According to r²SCAN ΔSCF on r²SCAN+rVV10 geometries, a C atom (in C6H14NSi; bonded to 3 H and Si; one of 2 alike) of the adsorbed product of the step O-H* + SiMe3(NC4H8) → O-SiMe2(NC4H8)* + CH4 on amorphous SiO2 with a surface OH density of 4.1 nm⁻² (surface coverage 0.69 nm⁻²) (remark: not checked against measurements; one small patch, and a learned potential made the glass; the surface is metastable, as it has a lower form; the product may have lower forms) has a core-level C 1s binding-energy shift (relative to C bonded to 3 H and Si in gaseous SiMe3(NC4H8)) of 0.29 eV, an initial-state part of the C 1s shift (relative to C bonded to 3 H and Si in gaseous SiMe3(NC4H8)) of 0.83 eV and a final-state (screening) part of the C 1s shift (relative to C bonded to 3 H and Si in gaseous SiMe3(NC4H8)) of -0.54 eV.